First-principles data

formula & symmetry & case & method & remark & top optical phonon [cm-1] \\
\hline
YSbO4 & I41/a & - & PBEsol & without LO-TO splitting & 705 \\
Sr2Fe2OS2Br2 & I4/mmm & - & HSE12 & without LO-TO splitting & 314 \\
Mo2Hf2CN2 & Imm2 & - & PET-OMat-S (machine-learned potential) & without LO-TO splitting & 629 \\
MnPd2PtO6 & Cmmm & +1.5% biaxial strain in the (001) plane & MACE-MPA-0 (machine-learned potential) & without LO-TO splitting & 603 \\
HgCd2S2Te & Imm2 & +3% biaxial strain parallel to (010) & HSE06 & without LO-TO splitting & 259 \\
MgZn3Zr4Rh4 & I4mm & -2.4% uniaxial strain along [001] & PBEsol & without LO-TO splitting & 331 \\
KAuI2 & P63/mmc & - & r2SCAN & without LO-TO splitting & 205 \\
AgAuRb2Se2 & C2/m & - & PBEsol & without LO-TO splitting & 263 \\
ZnCoHf & Cmcm & -0.75% strain applied along the [100] axis & SevenNet-l3i5 (machine-learned potential) & without LO-TO splitting & 255 \\
Hg2Be3Se3Te2 & Cm & - & PET-OMat-S (machine-learned potential) & without LO-TO splitting & 497 \\
Au2Ba & P6/mmm & at the lattice parameters of BaCu2 & r2SCAN & without LO-TO splitting & 212 \\
LaSeF & P63/mmc & - & r2SCAN & without LO-TO splitting & 300 \\
PdSc2Mg2 & I4/mmm & - & PBEsol & without LO-TO splitting & 265 \\
Rb2SCl6 & Fm-3m & - & PBEsol & without LO-TO splitting & 351 \\
Ni5CoPtMn & P4/mmm & - & PBEsol & without LO-TO splitting & 276 \\
GaAuTe2 & I-42d & - & PBEsol & without LO-TO splitting & 199 \\
Sr2AsCl & R-3m & +2% biaxial strain in the (0001) plane & r2SCAN & without LO-TO splitting & 160 \\
Zn2MgPbSe2Te2 & Cm & at the lattice parameters of PbZn2CdSe2Te2 & PET-OMat-S (machine-learned potential) & doubtful: this method may have relaxed the cell to another structure than the given one; without LO-TO splitting & 293 \\
Hf4CN3 & Pmmm & - & PET-OMat-S (machine-learned potential) & without LO-TO splitting & 595 \\
Zn5Rh3 & Cmmm & - & PBEsol & without LO-TO splitting & 252 \\
Pb3Si & Pmma & - & LDA & without LO-TO splitting & 296 \\
CrVTa10 & C2/m & - & PET-OMat-S (machine-learned potential) & without LO-TO splitting & 208 \\
YLaSiSe & R3m & - & PBEsol & without LO-TO splitting & 286 \\
Hg2Mg2SSe3 & P3m1 & at the lattice parameters of Cd2Hg2SSe3 & LDA+SOC & without LO-TO splitting & 334 \\